Computed values

We ran DFT (PBEsol) on cadmium cyanamide (CdCN$_2$) in R$\bar{3}$m, rhombohedral (remark: doubtful) and found that its lattice thermal conductivity κ$_⊥$ (normal to c) at 300 K is 5.590 W m-1 K-1 and its lattice contribution to the c-axis thermal conductivity at 300 K is 7.764 W m-1 K-1. We ran PET-OMat-S (machine-learned potential) on CaSiSr in P4$_2$/mmc, tetragonal and found that its elastic stiffness c44 is 12.84 GPa, its Poisson's ratio (Voigt–Reuss–Hill average) is 0.250, its v$_L$ (polycrystal) is 4.768 km s⁻¹, its shear sound speed (polycrystalline) is 2.753 km s⁻¹ and its elastic Debye temperature θ$_D$ is 281.2 K. When Cd6S2TeSe3 in Cm is calculated with DFT (PBEsol), the average nearest-neighbor distance around Te (CN = 4) is 2.755 Å and the average nearest-neighbor distance around Se (CN = 4) is 2.629 Å. We ran PET-MAD-S 1.6 (machine-learned potential) on BrCl$_2$Rb in P6$_3$/mmc, hexagonal and found that its elastic stiffness c11 is 11.86 GPa, its elastic stiffness c12 is 7.03 GPa, its elastic stiffness c13 is 8.49 GPa, its elastic stiffness c33 is 15.74 GPa and its elastic stiffness c44 is -2.14 GPa.